At the r2SCAN level, a Si vacancy defect in Mo₃Si (trimolybdenum silicide) (space group Pm3̄n) shows a ΔV_rel, 216-site supercell of -4.2 Å3 and a minimum distance between the vacant lattice site and Mo of 2.70 angstrom.

At the HSE06 level, a defect pair of interstitial H and interstitial H in HfSiO₄ (hafnium silicate) (space group I4₁/amd) (charge -1, spin 1/2, about C2 symmetry, nucleus: O with 1 Si at 1.63 Å and 2 Hf at 2.16 to 2.22 Å, 2.4 Å from the atom with the most spin, mean of 2 alike) (remark: this charge is never the stable one) shows a p-orbital spin population in the atom's PAW sphere of 0.016 electrons.

According to rev-vdW-DF2, C2 on the Si-terminated (021) facet of TiSi₂ in the C49 structure (axis convention a < c < b) (remark: this method missed its lab check) has a formation energy w.r.t. CH₄(g) + H₂(g) of 3.37 eV.

At the r²SCAN+rVV10 level, a free-standing rutile (P42/mnm) SnO₂(110) slab with 4 cation layers (2×1 cell, with 1 NH3 taken up on each face per 43 Å² cell) (remark: not checked against measurements) shows a mean cation q_Bader (cation layer 1 from the surface, two-face average) of 2.53 e and a mean cation q_Bader (cation layer 2 from the surface, two-face average) of 2.60 e.

At the PBEsol ΔSCF on r²SCAN+rVV10 geometries level, a Sn atom (in C6H18N3O3Sn; bonded to 3 N, and to O of the surface) of the adsorbed product of the step O-Sn(NMe2)3* + O3 → O-Sn(NMe2)2(NMeCH2-OOOH)* (earlier: Sn(NMe2)4 binds at O-H and loses NMe2 as HNMe2) on α-cristobalite SiO2(101) with 4.9 single silanols per nm² (coverage 0.61 per nm²) (remark: its lab check passed, but had no case like this; its calibration, in a metal, may not carry over; the product may have lower forms) shows a Sn 3d5/2 core ionization energy (relative to the vacuum level of the surface with no adsorbate, calibrated using one experimental peak) of 492.60 eV.

At the r²SCAN+rVV10 level, one CO molecule in organosilicate glass (SiCOH) with CH3/Si = 2/3 (Si₂₇C₁₈O₄₅H₅₄ model) (at one cell's bottleneck, centred 2.22 Å from the nearest atom of the undisturbed glass, closest contact C to H 2.38 Å) (remark: not checked against measurements; the glass is a bond-switching model; a lower path may be missing; the top is approximate, as no saddle converged) shows an energy barrier for permeation from the gas phase to the highest saddle point on the most favourable path through the glass of 0.03 eV, a diffusion barrier (highest point on the lowest-barrier path through the glass, relative to the lowest-energy site) of 0.34 eV and a ZPE correction to the permeation barrier of 0.03 eV.

According to RPBE//rev-vdW-DF2, the surface reaction SiF₄_ads → SiF₃_ads + F_ads on single-crystal Mo(321) (remark: the saddle is mainly another motion than the bond's breaking; the reactant is unbound in this method, so this means little) has a barrier height from the adsorbed reactant to the transition state of 0.26 eV.

At the r2SCAN level, a vacancy of Ge in α-quartz GeO2 (space group P3121) (charge 0) shows a Q_O (Bader, single atom at r = 1.1 Å from the defect centre) of -1.19 e, a Q_O (Bader, single atom at r = 1.5 Å from the defect centre) of -0.05 e, a 2-atom average of the O net atomic charge (Bader) at 1.9 Å from the defect center of -0.60 e, a Q_Ge (Bader, single atom at r = 2.2 Å from the defect centre) of 2.48 e, a Q_Ge (Bader, single atom at r = 2.5 Å from the defect centre) of 2.51 e and a 2-atom average QTAIM charge for the lower-valued of 2 kinds of O site 3.3 Å from the defect centre of -1.27 e.

According to HISS, N on O's site in amorphous Ga-Zn oxide (Ga:Zn = 5:1) (at an O site originally bonded to Ga at 1.85 Å, Ga at 1.85 Å, Ga at 1.89 Å) (remark: a learned potential made the glass; not checked against measurements, and a related check on crystals missed; a single hole may be bound too weakly; one site in one model) has an effective electron correlation energy (U) of -0.99 eV.

At the RPBE//rev-vdW-DF2 level, *SiICH₃ → *SiCH₃ + *I on NbSi₂(101̄2) (Si-terminated) shows a barrier height from the adsorbed reactant to the transition state of 0.01 eV.

At the rev-vdW-DF2 level, CH₃C(CH₃)NH adsorbed on the Si-terminated (101̄1) surface of hexagonal MoSi₂ shows a change in zero-point energy upon adsorption of 0.06 eV, a q_ads (Bader) of -1.26 e, a ΔWF on adsorption, 1.07 nm² per adsorbate of -0.63 eV and a highest adsorbate normal-mode frequency (harmonic approximation) of 3316 cm-1.

At the r²SCAN-D4/SMD//B3LYP-D4 level, the aqueous cleavage of the Si-N bond of Si(NH2)2-NH in the ring Si(NH2)2NH(SiH2NH) (a cluster model of silicon nitride) by water (3 further explicit waters, in pure water, an alternative to the lowest path found, associative path) (remark: this method missed its lab check; ωB97M-V's Si-N barriers are far below those from measured etch rates) shows a Gibbs free energy barrier at 25 °C (largest rise from the reactants or any preceding minimum) of 56.3 kJ/mol.

At the LDA on r²SCAN+rVV10 geometries level, a free-standing (110) film of 8 cation layers cut from tetragonal (P42/nmc) HfO2 (indexed on a 3.6 × 3.6 × 5.2 Å cell, with 2 H2O taken up on each face per 26 Å² cell) (remark: the same calculation in r2SCAN+rVV10 missed its lab check; it may have no barrier to the lower form; only metastable) shows a surface formation energy (mean of both faces, relative to the crystal and free H2O at 0 K) of -0.7 J m-2 and a reaction energy per H₂O taken up by the bare film (negative if exothermic) of -2.292 eV.

At the PBEsol level, the band of the antisymmetric C-H stretch of CH3 bonded to N (the higher in wavenumber of 2 such; 3 modes per cell) at the reacting site after the step N-H* + SiMe2(NMe2)2 → N-SiMe(NMe2)2* + CH4 on β-Si₃N₄(0001) surface terminated with 6.0 NH₂ and 6.0 NH per nm² (1.5 nm² cell) (remark: not checked against measurements; the product may have lower forms) shows an IIR per cell (E ⊥ surface) of 1.3 km/mol.

According to HSE06 on r²SCAN geometries, a Zn atom (bonded to 5 O; 3.95 Å from the defect) at an O vacancy holding one H (charge -1; as H on metal; the missing O was bonded to 1 In, 1 Ga and 2 Zn; nearest metals Ga at 1.7 Å, Zn at 2.0 Å, Zn at 2.4 Å, In at 3.1 Å and Ga at 3.2 Å) in InGaZnO₄ in the amorphous phase (remark: such values missed their lab check; a learned potential made the glass; it may ionize in a larger cell; metals trap two of the electrons, and in HSE06 such forms are almost never as stable as charge +1) has a nuclear quadrupole coupling constant C_Q of ⁶⁷Zn of 15.8 MHz.

At the r2SCAN level, F segregated at the Σ3 (112)[11̄0] symmetric tilt grain boundary in fcc Rh (one solute atom per 0.71 nm²) (remark: this method missed its lab check) shows a min E_seg vs. substitutional solute in bulk Rh (E_seg < 0: segregation favored) of -1.05 eV.

According to r²SCAN on r²SCAN+rVV10 geometries, a C atom (in CHO2; bonded to H and 2 O) of reacted HCOOH (split into CHO2 (on Al) and H (on O)) on bare α-Al2O3(0001) (coverage 0.73 per nm²) (remark: other products may be lower) has a net Bader charge of the carbon atom in the ground state of 1.68 e.

According to rev-vdW-DF2, Mo(NH₃)F₂ bound to the (001) face of β-Mo₂N terminated by both molybdenum and nitrogen has a shortest bond from adsorbate Mo to surface Mo of 2.29 angstrom, a shortest F-Mo distance (adsorbate F, surface Mo) of 2.14 angstrom, a r(Mo–F) within the adsorbate of 2.05 angstrom, a r(Mo–N) within the adsorbate of 2.26 angstrom and a r(N–H) within the adsorbate of 1.02 angstrom.

According to a collision-limit estimate on ωB97M(2)//PBE0-D3(BJ), the gas-phase reaction ReI2 → ReI + I (remark: not checked against measurements; a ground state's spin is unsure) has an upper-bound log10 k(p→∞) at 200 °C, with k in s⁻¹ of -19.4, an upper-bound log10 k(p→∞) at 300 °C, with k in s⁻¹ of -13.1 and an upper-bound log10 k(p→∞) at 400 °C, with k in s⁻¹ of -8.7.

At the collision-limit rate theory on CCSD(T)//ωB97X-D3(BJ) level, the gas-phase ligand exchange Al(CH3)2Cl + Al(CH3)2Cl → Al(CH3)Cl2 + Al(CH3)3 (remark: not checked against measurements; no saddle was found, and the real rate may be far lower) shows a log10 k∞ at 100 °C (upper limit, k∞ in cm³ molecule⁻¹ s⁻¹) of -12.2, a log10 k∞ at 200 °C (upper limit, k∞ in cm³ molecule⁻¹ s⁻¹) of -11.7, a log10 k∞ at 300 °C (upper limit, k∞ in cm³ molecule⁻¹ s⁻¹) of -11.3 and a log10 k∞ at 400 °C (upper limit, k∞ in cm³ molecule⁻¹ s⁻¹) of -11.1.

At the r²SCAN+rVV10 level, polar Pca2₁ HfO₂ containing Yb on 18.8% of cation sites together with compensating O-site vacancies on 4.69% of O sites (stress-free, one quasi-random Hf26Yb6O61 cell, single domain, axis 1 the long one and 3 along the polarization as counted from fluorite) (remark: not checked against measurements; the polar phase is strongly distorted; a more distorted form of the stress-free polar phase is lower) shows a stress-form piezoelectric constant (e33) of 0.37 C/m², a stress-form piezoelectric constant (e31) of 1.25 C/m², a stress-form piezoelectric constant (e32) of -0.04 C/m², a stress-form piezoelectric constant (e15) of 0.46 C/m² and a stress-form piezoelectric constant (e24) of 0.90 C/m².

According to CCSD(T)//ωB97X-D3(BJ), the gas-phase electron-impact dissociative ionization e + GeH₃Cl → GeH₃⁺ + Cl + 2e (remark: not checked against measurements) has a reaction threshold energy from thermochemistry at 0 K of 12.05 eV.

At the PBEsol level, Fe on Ta's site in Ta (space group Im-3m) (remark: this method missed its lab check) shows a change in defect formation energy at -1.5% volumetric strain under hydrostatic deformation of -154 meV, a change in defect formation energy at +1.5% volumetric strain under hydrostatic deformation of 148 meV, a formation energy shift under -2% in-plane biaxial strain on (110) of -224 meV, a formation energy shift under +2% in-plane biaxial strain on (110) of 158 meV, a formation energy change ΔE_form (uniaxial stress ∥ [100], -1% strain) of -27 meV and a formation energy change ΔE_form (uniaxial stress ∥ [100], +1% strain) of 26 meV.

According to r²SCAN+rVV10 with PBEsol's Born charges and ε∞, perovskite SrTiO3 ((111) film at +3% biaxial strain, space group Cc, pseudocubic axes a ≤ b ≤ c, single domain at 0 K and fixed strain) (remark: this method missed its lab check; the cell is polar, so this may be a frozen ferroelectric's response; omits the quantum motion that keeps real SrTiO3 non-polar) has a minimum eigenvalue of the total (electronic + ionic) dielectric tensor of 48.6, a second-largest principal static dielectric constant of 64.1 and a max. principal static k-value of 157.